Computed values

* Rh(CH2CHCHCH2)Cp adsorbed on Rh(211) precovered with 7.9 NH per nm², 1.78 nm² cell: rev-vdW-DF2 max. Rh-C bond length (adsorbate) 2.28 Å, largest C-C bond length inside the adsorbate 1.44 Å